First-principles data

According to r²SCAN, IrRu$_2$La$_5$ (I4/mcm, No. 140) has an absorption of a small sphere in water (400 to 700 nm) of 13 μm²/μm³ and an absorption of a small sphere in water (700 to 1350 nm) of 3.8 μm²/μm³. According to r²SCAN, EuLi$_4$N$_2$ (I4$_1$/amd, No. 141) has an absorption of a small sphere in water (400 to 700 nm) of 6.9 μm²/μm³ and an absorption of a small sphere in water (700 to 1350 nm) of 6.5 μm²/μm³. At the r²SCAN level, Cu$_3$YCa (Cmcm, No. 63) shows an absorption of a small sphere in water (400 to 700 nm) of 31 μm²/μm³ and an absorption of a small sphere in water (700 to 1350 nm) of 4.0 μm²/μm³. According to r²SCAN, Li5Hg3 (Cmmm) has an absorption of a small sphere in water (400 to 700 nm) of 16 μm²/μm³ and an absorption of a small sphere in water (700 to 1350 nm) of 2.4 μm²/μm³. According to r²SCAN, Au$_2$RhHf (P4/nmm, No. 129) has an absorption of a small sphere in water (400 to 700 nm) of 13 μm²/μm³ and an absorption of a small sphere in water (700 to 1350 nm) of 7.0 μm²/μm³. At the r²SCAN level, PdSe (R3m) shows an absorption of a small sphere in water (400 to 700 nm) of 23 μm²/μm³ and an absorption of a small sphere in water (700 to 1350 nm) of 4.7 μm²/μm³. At the r²SCAN level, Nb$_2$As (Pnma, No. 62) shows an absorption of a small sphere in water (400 to 700 nm) of 14 μm²/μm³ and an absorption of a small sphere in water (700 to 1350 nm) of 4.6 μm²/μm³. At the r²SCAN level, In$_3$AuSr$_4$ (P4/mmm, No. 123) shows an absorption of a small sphere in water (400 to 700 nm) of 34 μm²/μm³ and an absorption of a small sphere in water (700 to 1350 nm) of 6.3 μm²/μm³. At the r²SCAN level, SnAuAg$_6$ (Pmm2, No. 25) shows an absorption of a small sphere in water (400 to 700 nm) of 22 μm²/μm³ and an absorption of a small sphere in water (700 to 1350 nm) of 2.4 μm²/μm³. At the r²SCAN+rVV10 level, MgBaAs$_2$ (Fmm2, No. 42) shows an absorption of a small sphere in water (400 to 700 nm) of 7.8 μm²/μm³ and an absorption of a small sphere in water (700 to 1350 nm) of 3.7 μm²/μm³. According to r²SCAN+rVV10, ordered Ba$_{0.5}$Sr$_{0.5}$AgBi (P-3m1, No. 164) has an absorption of a small sphere in water (400 to 700 nm) of 13 μm²/μm³ and an absorption of a small sphere in water (700 to 1350 nm) of 1.9 μm²/μm³. According to r²SCAN, LaYbOs2Si2 (P4mm) has an absorption of a small sphere in water (400 to 700 nm) of 16 μm²/μm³ and an absorption of a small sphere in water (700 to 1350 nm) of 6.1 μm²/μm³.